Calculated properties

## orthorhombic AsCu5 (Cmmm, no. 65)
r²SCAN results
K0: 144 GPa

## cubic GeLiMgNa (F-43m, no. 216)
r²SCAN+rVV10 results
K0: 40 GPa